Simulation summary

crystal & symmetry & system & theory & result \\
\hline
rhombohedral In3Se4 & R-3m, rhombohedral & wavelength: 633, thickness: 10 & DFT (r2SCAN) & contrast of the reflectance between polarisations at 633 nm 5 points \\
tetragonal YIn(PO4)2 & I-4m2, tetragonal & - & DFT (r2SCAN) & bulk modulus 152 GPa \\
orthorhombic SrPtIn & Pnma, orthorhombic & (101) slab & DFT (r2SCAN) & work function 2.64 eV \\
monoclinic CaHf4O9 & C2/m, monoclinic & - & DFT (r2SCAN) & volume 12.2 Å³ per atom \\